Relaxed structures from a DFT study of the reaction NH3 → NH2* + H* (dissociative adsorption) on bare monoclinic WO3(001)

They can include metastable forms and reference structures, such as a clean host or a free molecule. Learned potentials proposed many of the starting structures, and made any amorphous part.

A slab (H3NO96W32), relaxed in r2SCAN+rVV10 with the first 64 atoms held:
132
Lattice="10.4162 0 0 -0.0416 10.4161 0 0 0 30" pbc="T T F"
O 4.424 1.112 6
O 9.318 1.441 6.007
O 9.612 6.32 6
O 4.089 6.649 6.007
W 4.149 1.048 7.661
W 9.277 1.123 7.662
O 8.126 4.812 7.746
O 2.88 4.854 7.699
W 4.048 6.331 7.662
W 9.336 6.256 7.661
O 2.897 10.02 7.746
O 8.067 10.062 7.699
O 2.665 2.281 7.782
O 5.561 5.127 7.781
O 7.852 7.489 7.782
O 0.332 10.335 7.781
O 7.856 2.3 8.171
O 0.109 2.528 8.24
O 5.28 2.561 8.194
O 0.368 5.108 8.168
O 2.628 7.508 8.171
O 5.297 7.737 8.24
O 0.051 7.769 8.194
O 5.555 10.316 8.168
W 1.564 3.659 8.407
W 6.673 3.763 8.408
W 6.751 8.867 8.407
W 1.444 8.971 8.408
O 9.296 0.739 9.964
O 3.805 1.02 9.976
O 4.067 5.947 9.964
O 8.992 6.228 9.976
O 1.916 3.687 10.095
O 6.723 4.072 10.104
O 7.103 8.895 10.095
O 1.494 9.28 10.104
W 4.215 0.994 11.665
W 9.344 1.102 11.664
O 0.459 2.131 11.727
O 5.624 2.179 11.666
O 8.207 2.538 11.728
O 0.05 4.708 11.725
W 9.402 6.202 11.665
W 4.115 6.31 11.664
O 5.646 7.339 11.727
O 0.395 7.387 11.666
O 2.979 7.746 11.728
O 5.237 9.916 11.725
O 3.039 2.491 12.233
O 5.211 4.751 12.222
O 2.626 5.152 12.223
O 8.226 7.699 12.233
O -0.018 9.959 12.222
O 7.813 10.36 12.223
W 1.601 3.622 12.293
W 6.707 3.693 12.293
O 7.883 5.107 12.284
W 6.788 8.83 12.293
W 1.478 8.902 12.293
O 2.654 10.315 12.284
O 4.554 1.029 13.857
O 9.432 1.367 13.868
O 9.741 6.237 13.857
O 4.203 6.575 13.868
O 6.737 3.252 13.977
O 1.202 3.595 13.988
O 1.507 8.459 13.976
O 6.384 8.802 13.986
W 4.14 0.99 15.546
O 3.066 4.717 15.545
W 4.236 6.129 15.547
W 9.33 6.202 15.547
W 9.465 0.92 15.564
O 2.717 2.133 15.603
O 8.318 4.677 15.61
O 5.742 5.087 15.606
O 7.904 7.346 15.597
O 3.089 9.876 15.602
O 8.244 9.933 15.558
O 0.512 10.292 15.631
O 7.966 2.098 16.118
O 5.29 2.492 16.121
O 0.483 5.135 16.115
O 2.733 7.282 16.106
O 0.062 7.704 16.126
O 5.665 10.336 16.122
O 0.138 2.453 16.18
W 6.813 3.514 16.17
W 1.536 3.634 16.171
O 5.311 7.652 16.173
W 1.593 8.715 16.177
W 6.717 8.834 16.17
O 9.451 0.579 17.739
O 3.811 0.927 17.729
O 4.232 5.739 17.74
O 9.01 6.151 17.733
O 1.974 3.634 17.859
O 6.849 3.916 17.866
O 7.125 8.786 17.86
O 1.682 9.069 17.878
W 4.182 0.968 19.413
W 4.301 6.038 19.438
W 9.37 6.187 19.419
W 9.543 0.868 19.468
O 0.539 2.066 19.515
O 8.324 2.377 19.517
O 5.657 2.067 19.556
O 0.44 7.268 19.587
O 0.144 4.709 19.651
O 5.681 7.239 19.652
O 3.115 7.515 19.701
O 5.31 9.903 19.657
O 3.11 2.353 20.04
O 8.296 7.568 20.046
O 0.163 9.859 19.976
O 7.962 10.236 20.007
W 6.936 3.474 20.106
W 1.602 3.584 20.121
O 5.375 4.665 20.075
O 2.812 5.021 20.12
O 8.052 4.994 20.137
W 6.788 8.803 20.145
O 2.824 10.19 20.149
W 1.695 8.686 20.157
N 9.506 1.259 21.763
O 6.961 3.067 21.757
O 1.266 3.425 21.78
O 1.593 8.403 21.822
O 6.55 8.758 21.82
H 8.627 1.687 22.052
H 10.256 1.881 22.067
H 9.602 0.386 22.272

A slab (H3NO96W32), relaxed in r2SCAN+rVV10 with the first 64 atoms held:
132
Lattice="10.4162 0 0 -0.0416 10.4161 0 0 0 30" pbc="T T F"
O 4.424 1.112 6
O 9.318 1.441 6.007
O 9.612 6.32 6
O 4.089 6.649 6.007
W 4.149 1.048 7.661
W 9.277 1.123 7.662
O 8.126 4.812 7.746
O 2.88 4.854 7.699
W 4.048 6.331 7.662
W 9.336 6.256 7.661
O 2.897 10.02 7.746
O 8.067 10.062 7.699
O 2.665 2.281 7.782
O 5.561 5.127 7.781
O 7.852 7.489 7.782
O 0.332 10.335 7.781
O 7.856 2.3 8.171
O 0.109 2.528 8.24
O 5.28 2.561 8.194
O 0.368 5.108 8.168
O 2.628 7.508 8.171
O 5.297 7.737 8.24
O 0.051 7.769 8.194
O 5.555 10.316 8.168
W 1.564 3.659 8.407
W 6.673 3.763 8.408
W 6.751 8.867 8.407
W 1.444 8.971 8.408
O 9.296 0.739 9.964
O 3.805 1.02 9.976
O 4.067 5.947 9.964
O 8.992 6.228 9.976
O 1.916 3.687 10.095
O 6.723 4.072 10.104
O 7.103 8.895 10.095
O 1.494 9.28 10.104
W 4.215 0.994 11.665
W 9.344 1.102 11.664
O 0.459 2.131 11.727
O 5.624 2.179 11.666
O 8.207 2.538 11.728
O 0.05 4.708 11.725
W 9.402 6.202 11.665
W 4.115 6.31 11.664
O 5.646 7.339 11.727
O 0.395 7.387 11.666
O 2.979 7.746 11.728
O 5.237 9.916 11.725
O 3.039 2.491 12.233
O 5.211 4.751 12.222
O 2.626 5.152 12.223
O 8.226 7.699 12.233
O -0.018 9.959 12.222
O 7.813 10.36 12.223
W 1.601 3.622 12.293
W 6.707 3.693 12.293
O 7.883 5.107 12.284
W 6.788 8.83 12.293
W 1.478 8.902 12.293
O 2.654 10.315 12.284
O 4.554 1.029 13.857
O 9.432 1.367 13.868
O 9.741 6.237 13.857
O 4.203 6.575 13.868
O 6.736 3.253 13.977
O 1.202 3.594 13.988
O 1.505 8.46 13.976
O 6.384 8.8 13.986
W 4.141 0.987 15.547
O 3.066 4.716 15.544
W 4.233 6.129 15.547
W 9.331 6.2 15.547
W 9.462 0.921 15.564
O 2.718 2.132 15.606
O 8.318 4.677 15.609
O 5.74 5.087 15.608
O 7.905 7.345 15.599
O 3.089 9.875 15.6
O 8.244 9.933 15.556
O 0.511 10.292 15.633
O 7.966 2.099 16.117
O 5.29 2.491 16.122
O 0.485 5.134 16.113
O 2.733 7.283 16.105
O 0.061 7.703 16.127
O 5.666 10.335 16.12
O 0.138 2.452 16.182
W 6.811 3.515 16.17
W 1.537 3.632 16.171
O 5.311 7.652 16.175
W 1.591 8.716 16.176
W 6.719 8.832 16.17
O 9.445 0.58 17.739
O 3.815 0.919 17.728
O 4.224 5.742 17.74
O 9.014 6.143 17.732
O 1.976 3.635 17.859
O 6.848 3.916 17.867
O 7.128 8.786 17.859
O 1.682 9.07 17.877
W 4.189 0.957 19.411
W 4.295 6.046 19.436
W 9.378 6.177 19.417
W 9.537 0.879 19.466
O 0.536 2.069 19.51
O 8.317 2.377 19.519
O 5.653 2.069 19.555
O 5.679 7.24 19.645
O 0.437 7.271 19.584
O 0.146 4.706 19.65
O 3.109 7.516 19.7
O 5.314 9.899 19.651
O 3.109 2.348 20.039
O 8.296 7.562 20.048
O 0.161 9.865 19.976
O 7.962 10.235 20.011
W 6.926 3.481 20.107
W 1.614 3.578 20.121
O 5.37 4.668 20.075
O 2.811 5.022 20.124
O 8.05 4.992 20.138
W 6.8 8.796 20.145
W 1.686 8.693 20.158
O 2.825 10.189 20.152
N 9.504 1.264 21.76
O 6.953 3.071 21.757
O 1.269 3.419 21.779
O 1.585 8.406 21.822
O 6.55 8.751 21.818
H 8.624 1.688 22.05
H 10.252 1.887 22.064
H 9.604 0.389 22.267

A slab (H3NO96W32), relaxed in r2SCAN+rVV10 with the first 64 atoms held:
132
Lattice="10.4162 0 0 -0.0416 10.4161 0 0 0 30" pbc="T T F"
O 4.424 1.112 6
O 9.318 1.441 6.007
O 9.612 6.32 6
O 4.089 6.649 6.007
W 4.149 1.048 7.661
W 9.277 1.123 7.662
O 8.126 4.812 7.746
O 2.88 4.854 7.699
W 4.048 6.331 7.662
W 9.336 6.256 7.661
O 2.897 10.02 7.746
O 8.067 10.062 7.699
O 2.665 2.281 7.782
O 5.561 5.127 7.781
O 7.852 7.489 7.782
O 0.332 10.335 7.781
O 7.856 2.3 8.171
O 0.109 2.528 8.24
O 5.28 2.561 8.194
O 0.368 5.108 8.168
O 2.628 7.508 8.171
O 5.297 7.737 8.24
O 0.051 7.769 8.194
O 5.555 10.316 8.168
W 1.564 3.659 8.407
W 6.673 3.763 8.408
W 6.751 8.867 8.407
W 1.444 8.971 8.408
O 9.296 0.739 9.964
O 3.805 1.02 9.976
O 4.067 5.947 9.964
O 8.992 6.228 9.976
O 1.916 3.687 10.095
O 6.723 4.072 10.104
O 7.103 8.895 10.095
O 1.494 9.28 10.104
W 4.215 0.994 11.665
W 9.344 1.102 11.664
O 0.459 2.131 11.727
O 5.624 2.179 11.666
O 8.207 2.538 11.728
O 0.05 4.708 11.725
W 9.402 6.202 11.665
W 4.115 6.31 11.664
O 5.646 7.339 11.727
O 0.395 7.387 11.666
O 2.979 7.746 11.728
O 5.237 9.916 11.725
O 3.039 2.491 12.233
O 5.211 4.751 12.222
O 2.626 5.152 12.223
O 8.226 7.699 12.233
O -0.018 9.959 12.222
O 7.813 10.36 12.223
W 1.601 3.622 12.293
W 6.707 3.693 12.293
O 7.883 5.107 12.284
W 6.788 8.83 12.293
W 1.478 8.902 12.293
O 2.654 10.315 12.284
O 4.554 1.029 13.857
O 9.432 1.367 13.868
O 9.741 6.237 13.857
O 4.203 6.575 13.868
O 6.735 3.253 13.977
O 1.203 3.593 13.988
O 1.505 8.46 13.976
O 6.384 8.8 13.987
W 4.142 0.985 15.547
O 3.067 4.715 15.543
W 4.232 6.129 15.547
W 9.332 6.198 15.547
W 9.461 0.921 15.564
O 2.719 2.131 15.608
O 8.318 4.676 15.607
O 5.74 5.088 15.61
O 7.905 7.344 15.6
O 3.089 9.874 15.599
O 8.244 9.932 15.555
O 0.511 10.293 15.632
O 7.965 2.099 16.116
O 5.29 2.49 16.123
O 0.486 5.133 16.112
O 2.732 7.284 16.104
O 0.061 7.703 16.128
O 5.667 10.334 16.12
O 0.138 2.452 16.183
W 6.81 3.515 16.17
W 1.538 3.631 16.171
O 5.311 7.651 16.176
W 1.59 8.716 16.176
W 6.719 8.831 16.17
O 9.442 0.58 17.738
O 3.817 0.914 17.729
O 4.221 5.744 17.74
O 9.016 6.138 17.731
O 1.978 3.635 17.859
O 6.848 3.917 17.867
O 7.129 8.786 17.86
O 1.681 9.073 17.877
W 4.194 0.952 19.411
W 4.291 6.052 19.436
W 9.383 6.172 19.416
W 9.533 0.885 19.465
O 0.536 2.069 19.507
O 8.312 2.375 19.519
O 5.652 2.07 19.554
O 0.148 4.704 19.649
O 5.68 7.239 19.644
O 0.437 7.271 19.58
O 3.106 7.517 19.695
O 5.316 9.897 19.652
O 3.11 2.344 20.04
O 8.297 7.557 20.048
O 0.16 9.866 19.976
O 7.964 10.231 20.013
W 6.921 3.487 20.108
W 1.62 3.573 20.122
O 5.369 4.67 20.076
O 2.812 5.021 20.126
O 8.053 4.99 20.139
W 6.806 8.791 20.145
W 1.68 8.699 20.156
O 2.826 10.187 20.155
N 9.505 1.266 21.763
O 6.948 3.074 21.758
O 1.27 3.415 21.779
O 1.58 8.405 21.82
O 6.552 8.746 21.818
H 8.623 1.685 22.056
H 10.251 1.893 22.065
H 9.611 0.391 22.267

A slab (H3NO96W32), relaxed in r2SCAN+rVV10 with the first 64 atoms held:
132
Lattice="10.4162 0 0 -0.0416 10.4161 0 0 0 30" pbc="T T F"
O 4.424 1.112 6
O 9.318 1.441 6.007
O 9.612 6.32 6
O 4.089 6.649 6.007
W 4.149 1.048 7.661
W 9.276 1.123 7.662
O 8.126 4.812 7.746
O 2.88 4.854 7.699
W 4.048 6.331 7.662
W 9.336 6.256 7.661
O 2.897 10.02 7.746
O 8.067 10.062 7.699
O 2.665 2.281 7.782
O 5.56 5.126 7.781
O 7.852 7.489 7.782
O 0.332 10.335 7.781
O 7.856 2.3 8.171
O 0.109 2.528 8.24
O 5.28 2.56 8.194
O 0.368 5.108 8.168
O 2.628 7.508 8.171
O 5.297 7.736 8.24
O 0.051 7.768 8.194
O 5.555 10.316 8.168
W 1.564 3.659 8.407
W 6.672 3.763 8.408
W 6.751 8.867 8.407
W 1.444 8.971 8.408
O 9.296 0.739 9.964
O 3.805 1.02 9.976
O 4.067 5.947 9.964
O 8.992 6.228 9.976
O 1.916 3.687 10.095
O 6.723 4.072 10.104
O 7.103 8.895 10.095
O 1.494 9.28 10.104
W 4.214 0.994 11.665
W 9.344 1.102 11.664
O 0.459 2.131 11.727
O 5.624 2.179 11.666
O 8.207 2.538 11.728
O 0.05 4.708 11.725
W 9.402 6.202 11.665
W 4.115 6.31 11.664
O 5.646 7.339 11.727
O 0.395 7.387 11.666
O 2.978 7.746 11.728
O 5.237 9.916 11.725
O 3.039 2.491 12.233
O 5.211 4.751 12.222
O 2.626 5.152 12.223
O 8.226 7.699 12.233
O -0.018 9.959 12.222
O 7.813 10.36 12.223
W 1.601 3.622 12.293
W 6.707 3.694 12.293
O 7.883 5.107 12.284
W 6.788 8.83 12.293
W 1.478 8.902 12.293
O 2.654 10.315 12.284
O 4.554 1.029 13.857
O 9.432 1.367 13.868
O 9.741 6.237 13.857
O 4.203 6.575 13.868
O 6.743 3.252 13.977
O 1.201 3.587 13.987
O 1.511 8.456 13.975
O 6.388 8.795 13.988
W 9.469 0.911 15.546
O 3.064 4.716 15.545
W 4.239 6.12 15.547
W 9.34 6.197 15.547
O 8.257 9.92 15.544
W 4.153 0.987 15.564
O 2.727 2.134 15.62
O 8.329 4.666 15.604
O 5.746 5.082 15.614
O 7.904 7.33 15.598
O 3.095 9.876 15.614
O 0.52 10.29 15.609
O 7.975 2.079 16.119
O 5.309 2.495 16.126
O 0.486 5.129 16.107
O 2.74 7.287 16.114
O 0.062 7.7 16.114
O 5.685 10.328 16.115
O 0.135 2.439 16.18
W 6.833 3.51 16.174
W 1.535 3.622 16.174
O 5.319 7.647 16.184
W 1.596 8.714 16.171
W 6.727 8.822 16.168
O 9.468 0.524 17.72
O 3.876 0.93 17.748
O 4.217 5.729 17.719
O 9.023 6.136 17.749
O 1.933 3.629 17.867
O 6.912 3.91 17.871
O 7.175 8.781 17.853
O 1.633 9.076 17.872
W 9.524 0.837 19.415
W 4.281 6.042 19.413
W 9.381 6.179 19.436
W 4.242 0.985 19.463
O 5.709 2.104 19.456
O 5.365 9.878 19.526
O 0.494 2.042 19.63
O 5.681 7.231 19.627
O 0.423 7.284 19.591
O 3.106 7.525 19.644
O 8.355 2.332 19.653
O 0.137 4.709 19.701
O 3.102 2.385 19.973
O 5.372 4.667 20.029
W 6.926 3.489 20.117
O 2.805 5.038 20.104
O 8.282 7.549 20.076
W 1.698 8.703 20.144
W 6.785 8.788 20.113
O 0.139 9.885 20.057
O 2.809 10.18 20.069
O 7.993 10.238 20.067
W 1.611 3.576 20.156
O 8.055 4.982 20.172
N 4.637 0.939 21.76
O 6.793 3.096 21.767
O 1.375 3.454 21.827
O 1.673 8.402 21.81
O 6.43 8.796 21.775
H 5.005 0.04 22.067
H 5.305 1.652 22.053
H 3.771 1.104 22.265

A slab (H3NO96W32), relaxed in r2SCAN+rVV10 with the first 64 atoms held:
132
Lattice="10.4162 0 0 -0.0416 10.4161 0 0 0 30" pbc="T T F"
O 4.424 1.112 6
O 9.318 1.441 6.007
O 9.612 6.32 6
O 4.089 6.649 6.007
W 4.149 1.048 7.661
W 9.277 1.123 7.662
O 8.126 4.812 7.746
O 2.88 4.854 7.699
W 4.048 6.331 7.662
W 9.336 6.256 7.661
O 2.897 10.02 7.746
O 8.067 10.062 7.699
O 2.665 2.281 7.782
O 5.561 5.127 7.781
O 7.852 7.489 7.782
O 0.332 10.335 7.781
O 7.856 2.3 8.171
O 0.109 2.528 8.24
O 5.28 2.561 8.194
O 0.368 5.108 8.168
O 2.628 7.508 8.171
O 5.297 7.737 8.24
O 0.051 7.769 8.194
O 5.555 10.316 8.168
W 1.564 3.659 8.407
W 6.673 3.763 8.408
W 6.751 8.867 8.407
W 1.444 8.971 8.408
O 9.296 0.739 9.964
O 3.805 1.02 9.976
O 4.067 5.947 9.964
O 8.992 6.228 9.976
O 1.916 3.687 10.095
O 6.723 4.072 10.104
O 7.103 8.895 10.095
O 1.494 9.28 10.104
W 4.215 0.994 11.665
W 9.344 1.102 11.664
O 0.459 2.131 11.727
O 5.624 2.179 11.666
O 8.207 2.538 11.728
O 0.05 4.708 11.725
W 9.402 6.202 11.665
W 4.115 6.31 11.664
O 5.646 7.339 11.727
O 0.395 7.387 11.666
O 2.979 7.746 11.728
O 5.237 9.916 11.725
O 3.039 2.491 12.233
O 5.211 4.751 12.222
O 2.626 5.152 12.223
O 8.226 7.699 12.233
O -0.018 9.959 12.222
O 7.813 10.36 12.223
W 1.601 3.622 12.293
W 6.707 3.693 12.293
O 7.883 5.107 12.284
W 6.788 8.83 12.293
W 1.478 8.902 12.293
O 2.654 10.315 12.284
O 4.554 1.029 13.857
O 9.432 1.367 13.868
O 9.741 6.237 13.857
O 4.203 6.575 13.868
O 6.741 3.232 13.97
O 1.196 3.581 13.985
O 1.511 8.441 13.974
O 6.389 8.795 13.987
W 9.471 0.901 15.542
W 4.161 1.002 15.543
O 3.083 4.688 15.535
W 4.247 6.099 15.54
O 3.125 9.855 15.545
O 8.25 9.918 15.546
O 2.703 2.102 15.576
O 8.333 4.658 15.612
O 5.763 5.073 15.583
W 9.346 6.19 15.591
O 7.933 7.346 15.63
O 0.524 10.284 15.581
O 7.964 2.065 16.107
O 5.28 2.488 16.1
O 0.521 5.114 16.101
O 2.763 7.276 16.118
W 1.653 8.735 16.119
O 5.668 10.331 16.116
O 0.124 2.431 16.18
W 6.835 3.498 16.151
W 1.538 3.602 16.158
O 5.333 7.632 16.17
O 0.122 7.696 16.171
W 6.718 8.825 16.176
O 9.456 0.507 17.707
O 3.76 0.897 17.717
O 4.273 5.698 17.699
O 1.987 3.554 17.842
O 9.096 6.109 17.753
O 1.737 9.178 17.814
O 6.835 3.833 17.852
O 7.102 8.82 17.871
H 0.433 7.442 18.136
O 0.483 7.332 19.102
W 9.514 0.794 19.407
W 4.124 0.955 19.403
W 4.296 5.989 19.399
O 5.65 1.984 19.51
O 0.12 4.619 19.534
O 0.495 1.979 19.639
O 8.338 2.298 19.645
W 9.258 6.11 19.577
O 3.128 7.531 19.552
O 5.667 7.195 19.684
O 5.261 9.873 19.673
O 3.104 2.337 20.031
O 5.298 4.579 20.023
O 7.882 4.928 19.999
O 2.763 5.039 20.03
O 8.246 7.591 19.972
W 1.719 8.669 20.029
O 0.12 9.819 19.99
W 6.861 3.374 20.113
W 1.542 3.592 20.093
O 7.961 10.234 20.073
W 6.736 8.799 20.154
O 2.791 10.177 20.186
N 9.93 6.254 21.426
O 1.539 8.178 21.635
O 6.816 3.086 21.778
O 1.276 3.573 21.765
H 0.29 5.741 21.826
O 6.52 8.718 21.827
H 9.698 7.036 22.025

A slab (H3NO96W32), relaxed in r2SCAN+rVV10 with the first 64 atoms held:
132
Lattice="10.4162 0 0 -0.0416 10.4161 0 0 0 30" pbc="T T F"
O 4.424 1.112 6
O 9.318 1.441 6.007
O 9.612 6.32 6
O 4.089 6.649 6.007
W 4.149 1.048 7.661
W 9.277 1.123 7.662
O 8.126 4.812 7.746
O 2.88 4.854 7.699
W 4.048 6.331 7.662
W 9.336 6.256 7.661
O 2.897 10.02 7.746
O 8.067 10.062 7.699
O 2.665 2.281 7.782
O 5.561 5.127 7.781
O 7.852 7.489 7.782
O 0.332 10.335 7.781
O 7.856 2.3 8.171
O 0.109 2.528 8.24
O 5.28 2.561 8.194
O 0.368 5.108 8.168
O 2.628 7.508 8.171
O 5.297 7.737 8.24
O 0.051 7.769 8.194
O 5.555 10.316 8.168
W 1.564 3.659 8.407
W 6.673 3.763 8.408
W 6.751 8.867 8.407
W 1.444 8.971 8.408
O 9.296 0.739 9.964
O 3.805 1.02 9.976
O 4.067 5.947 9.964
O 8.992 6.228 9.976
O 1.916 3.687 10.095
O 6.723 4.072 10.104
O 7.103 8.895 10.095
O 1.494 9.28 10.104
W 4.215 0.994 11.665
W 9.344 1.102 11.664
O 0.459 2.131 11.727
O 5.624 2.179 11.666
O 8.207 2.538 11.728
O 0.05 4.708 11.725
W 9.402 6.202 11.665
W 4.115 6.31 11.664
O 5.646 7.339 11.727
O 0.395 7.387 11.666
O 2.979 7.746 11.728
O 5.237 9.916 11.725
O 3.039 2.491 12.233
O 5.211 4.751 12.222
O 2.626 5.152 12.223
O 8.226 7.699 12.233
O -0.018 9.959 12.222
O 7.813 10.36 12.223
W 1.601 3.622 12.293
W 6.707 3.693 12.293
O 7.883 5.107 12.284
W 6.788 8.83 12.293
W 1.478 8.902 12.293
O 2.654 10.315 12.284
O 4.554 1.029 13.857
O 9.432 1.367 13.868
O 9.741 6.237 13.857
O 4.203 6.575 13.868
O 6.737 3.246 13.974
O 1.187 3.583 13.985
O 1.518 8.461 13.975
O 6.376 8.797 13.984
W 9.464 0.911 15.546
W 4.162 0.975 15.543
O 2.703 2.101 15.541
O 3.078 4.705 15.518
W 4.238 6.126 15.546
O 8.245 9.923 15.521
O 8.319 4.66 15.617
O 5.748 5.09 15.609
W 9.339 6.188 15.589
O 7.91 7.339 15.619
O 3.104 9.867 15.602
O 0.512 10.288 15.61
O 7.956 2.076 16.113
O 5.272 2.501 16.098
W 1.571 3.582 16.117
O 0.504 5.08 16.123
O 2.743 7.284 16.119
O 0.087 7.698 16.113
O 5.67 10.344 16.103
O 0.129 2.43 16.193
W 6.815 3.506 16.163
O 5.319 7.653 16.177
W 1.601 8.719 16.172
W 6.727 8.827 16.156
O 9.405 0.493 17.708
O 3.783 0.984 17.724
O 4.22 5.745 17.71
O 9.106 6.151 17.745
O 2.049 3.523 17.804
O 7.114 8.868 17.847
O 6.832 3.863 17.866
O 1.672 9.133 17.864
H 10.388 4.347 18.238
O 0.113 4.56 19.172
W 9.496 0.846 19.394
W 4.175 0.964 19.403
W 4.282 6.07 19.403
O 0.497 2.011 19.507
O 0.46 7.357 19.469
O 5.609 2.087 19.597
O 8.327 2.356 19.629
W 9.375 6.291 19.552
O 5.655 7.269 19.586
O 5.254 9.914 19.572
O 3.107 7.573 19.672
O 8.226 7.693 19.923
W 1.651 3.546 20.037
O 7.972 5.02 20.027
O 2.724 5.072 20.013
O 0.089 9.892 20.05
O 3.089 2.376 20.126
W 6.913 3.518 20.124
O 5.305 4.685 20.055
W 1.678 8.716 20.132
W 6.76 8.844 20.12
O 7.918 10.314 20.094
O 2.776 10.255 20.151
N 9.925 5.964 21.422
O 1.119 3.594 21.64
O 6.897 3.223 21.789
H 0.364 6.321 21.833
O 1.586 8.351 21.782
O 6.443 8.735 21.777
H 9.542 5.232 22.006

A slab (H3NO96W32), relaxed in r2SCAN+rVV10 with the first 64 atoms held:
132
Lattice="10.4162 0 0 -0.0416 10.4161 0 0 0 30" pbc="T T F"
O 4.424 1.112 6
O 9.318 1.441 6.007
O 9.612 6.32 6
O 4.089 6.649 6.007
W 4.149 1.048 7.661
W 9.276 1.123 7.662
O 8.126 4.812 7.746
O 2.88 4.854 7.699
W 4.048 6.331 7.662
W 9.336 6.256 7.661
O 2.897 10.02 7.746
O 8.067 10.062 7.699
O 2.665 2.281 7.782
O 5.56 5.126 7.781
O 7.852 7.489 7.782
O 0.332 10.335 7.781
O 7.856 2.3 8.171
O 0.109 2.528 8.24
O 5.28 2.56 8.194
O 0.368 5.108 8.168
O 2.628 7.508 8.171
O 5.297 7.736 8.24
O 0.051 7.768 8.194
O 5.555 10.316 8.168
W 1.564 3.659 8.407
W 6.672 3.763 8.408
W 6.751 8.867 8.407
W 1.444 8.971 8.408
O 9.296 0.739 9.964
O 3.805 1.02 9.976
O 4.067 5.947 9.964
O 8.992 6.228 9.976
O 1.916 3.687 10.095
O 6.723 4.072 10.104
O 7.103 8.895 10.095
O 1.494 9.28 10.104
W 4.214 0.994 11.665
W 9.344 1.102 11.664
O 0.459 2.131 11.727
O 5.624 2.179 11.666
O 8.207 2.538 11.728
O 0.05 4.708 11.725
W 9.402 6.202 11.665
W 4.115 6.31 11.664
O 5.646 7.339 11.727
O 0.395 7.387 11.666
O 2.978 7.746 11.728
O 5.237 9.916 11.725
O 3.039 2.491 12.233
O 5.211 4.751 12.222
O 2.626 5.152 12.223
O 8.226 7.699 12.233
O -0.018 9.959 12.222
O 7.813 10.36 12.223
W 1.601 3.622 12.293
W 6.707 3.694 12.293
O 7.883 5.107 12.284
W 6.788 8.83 12.293
W 1.478 8.902 12.293
O 2.654 10.315 12.284
O 4.554 1.029 13.857
O 9.432 1.367 13.868
O 9.741 6.237 13.857
O 4.203 6.575 13.868
O 6.74 3.232 13.97
O 1.197 3.581 13.985
O 1.51 8.441 13.974
O 6.389 8.794 13.987
W 9.471 0.903 15.543
W 4.162 1 15.543
O 3.082 4.689 15.535
W 4.246 6.1 15.54
O 3.125 9.855 15.543
O 8.249 9.919 15.547
O 2.704 2.102 15.578
O 8.332 4.658 15.611
O 5.762 5.072 15.582
W 9.346 6.188 15.591
O 7.934 7.347 15.631
O 0.523 10.284 15.581
O 7.965 2.067 16.108
O 5.281 2.487 16.102
O 0.521 5.113 16.101
O 2.763 7.277 16.118
W 1.652 8.736 16.119
O 5.668 10.33 16.116
O 0.126 2.431 16.181
W 6.834 3.499 16.151
W 1.54 3.601 16.159
O 5.334 7.631 16.171
O 0.123 7.695 16.173
W 6.72 8.824 16.176
O 9.456 0.507 17.707
O 3.76 0.892 17.717
O 4.273 5.698 17.699
O 1.988 3.555 17.842
O 9.097 6.106 17.753
O 1.737 9.18 17.814
O 6.835 3.836 17.852
O 7.103 8.821 17.871
H 0.431 7.441 18.133
O 0.483 7.332 19.1
W 9.513 0.798 19.407
W 4.125 0.952 19.402
W 4.294 5.994 19.399
O 5.649 1.985 19.506
O 0.122 4.618 19.535
O 3.126 7.529 19.547
O 0.495 1.98 19.639
O 8.334 2.296 19.641
W 9.261 6.106 19.577
O 5.667 7.195 19.682
O 5.264 9.873 19.674
O 3.103 2.334 20.031
O 5.299 4.581 20.025
O 7.885 4.924 20.001
O 2.765 5.037 20.033
O 8.246 7.588 19.972
W 1.715 8.67 20.027
O 0.121 9.821 19.991
W 6.856 3.375 20.112
W 1.547 3.591 20.095
O 7.963 10.231 20.077
W 6.741 8.797 20.155
O 2.792 10.174 20.187
N 9.933 6.255 21.426
O 1.541 8.175 21.633
O 6.814 3.081 21.776
O 1.279 3.57 21.767
H 0.295 5.747 21.825
O 6.521 8.714 21.828
H 9.7 7.039 22.022
